Calculations on Zn5MgGeO8 (Immm, orthorhombic) with r²SCAN yield a formation energy of -1.80 eV/atom.
With r²SCAN, we obtain for Ga3N2P (P31m) a formation energy of -0.39 eV/atom.
With optB88-vdW, we obtain for PtFrCl5F (Cm, monoclinic) (remark: doubtful: it includes the strain energy of another functional's geometry) a formation energy of -1.14 eV/atom.
Calculations on Zn2PbSnSeTe3 (Pm, monoclinic) with LDA yield a formation energy of -0.31 eV/atom.
Calculations on FrRbCuAgTe2 (C2/m) with r²SCAN yield a formation energy of -0.71 eV/atom.
Calculations on PtNb3Ta (Cm, monoclinic) with GGA-PBEsol yield a formation energy of -0.27 eV/atom.
As measured, SrAl2O4 (α, P21) has a formation enthalpy of -2338.9 kJ/mol (298 K). With r2SCAN+D3(BJ)-ATM, we obtain for SrAl2O4 (strontium aluminate) (Pnma, orthorhombic) a formation energy of -3.21 eV/atom.
With r2SCAN+D3(BJ), we obtain for Ge2Sn3S4Se6 (P3m1, trigonal) a formation energy of -0.36 eV/atom.
With LDA, we obtain for CaSb2O6 (calcium metaantimonate) (C2/m, monoclinic) a formation energy of -1.83 eV/atom.
With SOGGA, we obtain for LaIrGa3 (I4mm) a formation energy of -0.67 eV/atom.
With GGA-PBEsol, we obtain for Zr2Cu3Ga (R-3m) a formation energy of -0.28 eV/atom.
Calculations on Cu6AgSi (P-6m2, hexagonal) with r2SCAN+rVV10 (remark: doubtful: it includes the strain energy of another functional's geometry) yield a formation energy of 0.02 eV/atom.
Calculations on PtMoS2Se2 (P-6m2, hexagonal) with LDA (remark: doubtful: it includes the strain energy of another functional's geometry) yield a formation energy of -0.27 eV/atom.
Calculations on NbS (niobium monosulfide) (P-6m2, hexagonal) with rSCAN (remark: doubtful: it includes the strain energy of another functional's geometry) yield a formation energy of -1.12 eV/atom.
Calculations on AuAg2K3F6 (C2/m, monoclinic) with r²SCAN yield a formation energy of -1.95 eV/atom.
Calculations on NbTi3Hf2N6 (P-3m1, trigonal) with r²SCAN yield a formation energy of -1.77 eV/atom.